First-principles data

GeSiTiZr (100) (No. 11), 9.7 Å film
functional: GGA-PBEsol
surface energy: 2.13 J/m2

anatase O$_2$Ti (110) (No. 141), 12.0 Å film
functional: RPBE
remark: doubtful: it includes the strain energy of another functional's geometry
surface energy: 0.85 J/m2
experiment: O2Ti (anatase, I41/amd): mean surface energy = 0.7 J/m²

Sb4Se3Te3 (C2/m), (010) surface, 4.1 Å film
functional: r²SCAN
remark: doubtful: it includes the strain energy of another functional's geometry
surface energy: 0.11 J/m2

pyrite-type Bi$_2$Pt (001) (No. 205), 13.7 Å film
functional: GGA-PBE
surface energy: 0.49 J/m2

N$_3$TiVZr (11$\bar{2}$0) (No. 156), 6.1 Å film
functional: MACE-MPA-0 (machine-learned potential)
surface energy: 2.00 J/m2

AgZr$_2$ (001) (No. 139), 17.9 Å film
functional: optB88-vdW
remark: doubtful: it includes the strain energy of another functional's geometry
surface energy: 2.38 J/m2

CoPd (10$\bar{1}$0) (No. 164), 9.1 Å film
functional: vdW-DF2
remark: doubtful: it includes the strain energy of another functional's geometry
surface energy: 1.10 J/m2

ScAl3O6 (P-3m1), (10-10) surface, 5.4 Å film
functional: GGA-PBE
surface energy: 0.97 J/m2

CGe$_3$ (100) (No. 115), 16.3 Å film
functional: GGA-PBEsol
surface energy: 0.63 J/m2

PbCl2-type H$_2$Yb (110), 4.4 Å film
functional: GGA-PBEsol
surface energy: 0.97 J/m2

akimotoite (MgO$_3$Si), (0001)-oriented surface, 13.7 Å film
functional: SevenNet-0 (machine-learned potential)
surface energy: 0.98 J/m2

ScTlSe2 (R-3m), (11-20) surface, 5.9 Å film
functional: LAK
remark: doubtful: it includes the strain energy of another functional's geometry
surface energy: 0.57 J/m2